First-principles data

transition-state theory on rev-vdW-DF2//r2SCAN+rVV10 gives the reaction Si(OH)(OtBu)3 → Si(OtBu)3* + OH* (Si(OH)(OtBu)3 = tris(tert-butoxy)(hydroxy)silane) on bare Cu(111) (1.48 nm² cell, gas at 10 Pa) (remark: this method missed its lab check on sticking probabilities; with estimated vibrations) a log10[k(250 °C)/s⁻¹] for the adsorbed precursor state reacting of -1.6.

transition-state theory on rev-vdW-DF2//r2SCAN+rVV10 predicts that the reaction [C3H5O]* + HfCl4 → Cl* + [C3H5O]HfCl3* at a full inhibitor layer of acetone (bound by acetone → C3H5O* + ½ H2; 4.4 per nm²) on bare Ru(0001) (1.57 nm² cell, gas at 10 Pa) (remark: not checked against measurements; from a constrained structure, not a true saddle; the top may be a constrained point on the way into the layer; with estimated vibrations) has a log10[k(250 °C)/s⁻¹] for the adsorbed precursor state reacting of 8.7.

transition-state theory on HSE06-D3(BJ)//r2SCAN+rVV10 gives the reaction C8H11O2Si* + H2O → C8H12O3Si + H* at a full inhibitor layer of trimethoxy(phenyl)silane (bound by SiPh(OMe)3 + H* → SiC8H11O2* + CH4O; 2.5 per nm²) on amorphous HfO2 with 6.7 OH/nm² (1.19 nm² supercell, gas pressure 10 Pa) (remark: r2SCAN+rVV10 missed its lab check on layers' densities and losses; a higher saddle may lie on the way; one patch of a glass that a learned potential made; with estimated vibrations) a log10[k(250 °C)/s⁻¹] for the adsorbed precursor state reacting of 0.6.

transition-state theory on HSE06-D3(BJ)//r2SCAN+rVV10 gives the reaction Ge-H* + Ru(EtCp)2 → Ge-Ru(EtCp)* + EtCpH (Ru(EtCp)2 = bis(ethylcyclopentadienyl)ruthenium) at a full inhibitor layer of (dimethylamino)trimethylsilane (bound by SiMe3(NMe2) + H* → SiC3H9* + C2H7N; 3.3 per nm²), less one molecule per cell, on Si0.5Ge0.5(100), with OH on each dimer's Si and H on its Ge, on alternate sides of the row (1.22 nm² cell, gas at 10 Pa) (remark: not checked against measurements; a higher saddle may lie on the way; from a constrained structure, not a true saddle; one random arrangement of the alloy; with estimated vibrations) a log10[k(250 °C)/s⁻¹] for the adsorbed precursor state reacting of -22.9.